{"compound": "amorphous SiCN:H with a hydrogen content of 39 at.% (simulation cell Si36N22C28H54)", "system": "reaction Si-CH3 + H2O → Si-OH + CH4 of one molecule with one Si-CH3 bond, transition state of attack on Si bonded to 2 N and 2 C, at one 1.87 Å bond chosen for a low-energy TS, the leaving C linked to 3 H and 1 Si with angles of 109°, 110° and 114° to that bond", "method": "r2SCAN+rVV10", "remark": "the glass is a bond-switching model", "imaginary vibrational frequency with the remaining glass atoms frozen [cm^-1]": 721, "leaving-group distance d(Si–C_lg) at the attacked Si [Å]": 2.24, "interatomic distance from the attacked Si center to the O of the reacting molecule [Å]": 1.93, "distance between the attacking molecule's oxygen and the transferring hydrogen [Å]": 1.08, "separation between the departing carbon and the hydrogen being transferred [Å]": 1.60}
{"compound": "amorphous SiO2 (OH/Si = 1/6, modeled as Si36O75H6)", "system": "reaction Si-O + H2 → Si-H + H-O of one molecule with one Si-O bond, at the saddle point, for one site chosen for a low-lying TS (bond length 1.63 Å, attacked Si neighbors: 4 O, leaving O neighbors: 2 Si, Si–O–Si angle: 138°)", "method": "r2SCAN+rVV10", "remark": "the glass is a bond-switching model", "imaginary vibrational frequency with the remaining glass atoms frozen [cm^-1]": 1000, "leaving-group distance d(Si–O_lg) at the attacked Si [Å]": 1.93, "r(Si_attacked–H_mol) for the molecule's attacking atom [Å]": 1.66, "distance between the attacking H of the molecule and the transferred H [Å]": 0.97, "separation between the departing oxygen and the hydrogen being transferred [Å]": 1.26}
{"compound": "amorphous silicon nitride with 20 at.% incorporated H (SiN:H, simulated as Si44N62H26)", "system": "reaction Si-H + H2 → Si-H + H2 of one molecule with one Si-H bond, at one 1.49 Å bond picked for a low transition state, with the attacked Si bonded to 1 H and 3 N, and the leaving H to 1 Si, at the transition state", "method": "r2SCAN+rVV10", "remark": "the glass is a bond-switching model; other bonds change too", "imaginary vibrational frequency with the remaining glass atoms frozen [cm^-1]": 1166, "leaving-group distance d(Si–H_lg) at the attacked Si [Å]": 1.75, "r(Si_attacked–H_mol) for the molecule's attacking atom [Å]": 1.68, "distance between the attacking H of the molecule and the transferred H [Å]": 1.16, "distance d between the departing hydrogen and the hydrogen being transferred [Å]": 0.98}